Calculated properties

reaction [WO3(OH)]⁻ + C4H6O5 ⇌ [WO2(C4H4O5)(OH)]⁻ + H2O in aqueous solution, ligand, in any protonation state: L-malate by DLPNO-CCSD(T)/CBS//B3LYP-D4 plus ωB97M-V/SMD solvation with no outer waters (remark: not checked against measurements, and ωB97M-V/SMD's mean absolute error on binding constants is 9.3 log units) → log10 of the equilibrium constant at 25 °C 6.7
zinc blende SiC, N–vacancy defect pair (N_C–V_Si), 3C polytype, charge -1, spin 1, about C3v symmetry, nucleus: Si with 4 C at 1.87 to 1.89 Å, 4.64 Å from the atom with the most spin, mean of 3 alike by PBEsol on HSE06 geometries (remark: the isotropic part lacks core polarization) → isotropic ²⁹Si hyperfine coupling a -1.68 MHz, axial ²⁹Si hyperfine coupling b (A∥ = a + 2b) -0.37 MHz